DFT results

## AuV2 in No. 12
DFT (r2SCAN) results
largest spin moment within a sphere: 1.35 μB

## Sc4C2As in No. 63
DFT (r2SCAN) results
largest spin moment within a sphere: 0.17 μB

## TlMnSbCl6 in P312
r2SCAN+U+rVV10 results
largest spin moment within a sphere: 4.50 μB

## AlPd6Mo in No. 123
DFT (r2SCAN) results
largest spin moment within a sphere: 1.00 μB